DFT results

- TaMnCo2 (Fm-3m), (331) surface: r2SCAN γ_surf 2.97 J m-2
- ZnSbTe (Pnma), (011) slab: r2SCAN γ_surf 0.15 J m-2
- Zr3Ni4Sn3 (I-4m2), (103) surface, no spin: r2SCAN γ_surf 1.78 J m-2
- Li3IrPd4Cd4In4 (P4/mmm), (114) slab: r2SCAN+rVV10 γ_surf 1.18 J m-2
- Hf20TlC16Sb8 (P-3m1), (0001) slab: r2SCAN+rVV10 γ_surf 0.18 J m-2
- chalcopyrite ZnGeAs2 (I-42d), (100) surface: r2SCAN γ_surf 0.80 J m-2
- TiFeOs2Al2 (Cmmm), (311) slab: r2SCAN γ_surf 2.40 J m-2
- Cs6TlPb5Br18 (P-1), (10-2) slab: r2SCAN+rVV10 (remark: perhaps lowered by a distortion) γ_surf 0.27 J m-2
- LiAlS2 (R-3m), (10-17) slab: r2SCAN+rVV10 γ_surf 0.60 J m-2
- LiBi3O8 (Cmmm), (010) surface: r2SCAN+rVV10 γ_surf 0.67 J m-2
- ZnSiTeO6 (P4_2nm), (201) slab: r2SCAN (remark: may be polar) γ_surf 1.31 J m-2
- MnFeCo2 (P4/mmm), (210) slab: r2SCAN γ_surf 2.66 J m-2